First-principles data

Cs₃Cr₂Br₉ (space group P6₃/mmc); r2SCAN+U+rVV10; mean Bader charge on cesium atoms: 0.85 e; mean Bader charge on chromium atoms: 1.48 e; mean Bader charge on bromine atoms: -0.61 e
SrCaN (space group R3m); r2SCAN+rVV10; mean Bader charge on strontium atoms: 1.10 e; mean Bader charge on calcium atoms: 0.94 e; mean Bader charge on nitrogen atoms: -2.04 e